First-principles data

[optB86b-vdW] monoclinic CaPb₂O₂Cl₂ (space group C2/m), atomically thin sheet, 1-layer: electron affinity = 3.1 eV
[PBEsol+D3(BJ)] Rb₄BeP₂, film with its surfaces parallel to the (11-20) planes, thickness ≈ 9 Å, indices referred to the ordered cell: electron affinity = 2.2 eV
[r²SCAN] orthorhombic K₂LiGaAs₂ (space group Cmce), (110) surface, 4.8 Å thin film: electron affinity = 1.8 eV
[sX-LDA] rock-salt barium polonide, (110) surface, 7.5 Å thin film: electron affinity = 3.0 eV
[GGA-PBEsol] chalcopyrite cadmium silicon phosphide, (110) surface, 18.0 Å thin film: electron affinity = 4.4 eV
[r²SCAN] monoclinic ordered ZnSe₀.₅Te₀.₅ (space group Cm), (010) surface, 4.1 Å thin film: electron affinity = 2.9 eV
[r²SCAN] monoclinic Ba₆PtS₅ (space group C2/m), (010) surface, 13.4 Å thin film: electron affinity = 1.9 eV
[HSE] tetragonal Sr₂AlBiO₆ (space group I4/m), (100) surface, 8.3 Å thin film: electron affinity = 4.9 eV